Calculated properties

Crystal  Symmetry  Case  observed  Functional  Remark  Surface energy [J m⁻²]
rutile TiO2  P42/mnm  (100) surface, 6.9 Å film  TiO2 (rutile, P42/mnm): mean surface energy 2.2 J/m² (surface enthalpy)  MACE-MPA-0 (machine-learned potential)  -  0.66
Sn2Ni2ZrHf  R3m  (11-20) surface plane, film thickness 4.3 Å  -  GGA-PBE  -  1.66
galena (PbS)  Fm-3m  (001) surface, 11.8 Å film  -  LAK  doubtful: it includes the strain energy of another functional's geometry  0.15
CoRh  P-6m2  (11-20) surface plane, film thickness 5.2 Å  -  GGA-PBEsol  -  2.76